Calculated properties

| Compound | Space group | Functional | Remark | Theoretical reach of empty surface states into the gap [eV] | Theoretical reach of filled surface states into the gap [eV] | Theoretical part of the gap that surface states fill [eV] |
|---|---|---|---|---|---|---|
| Cu3SbSe3 | Pnma | a search for surface states (r²SCAN) | may differ on a face or cut of like energy | 0.03 | 0.00 | 0.03 |
| GaO₃Sc | P6₃cm | a search for surface states (r²SCAN) | - | 0.10 | 0.18 | 0.28 |
| CaO₄Y₂ | Fd3̄m | a search for surface states (r²SCAN) | - | 0.56 | 0.45 | 1.01 |
| InN₂Y | Pna2₁ | a search for surface states (r²SCAN) | may differ on a face or cut of like energy | 0.25 | 0.33 | 0.59 |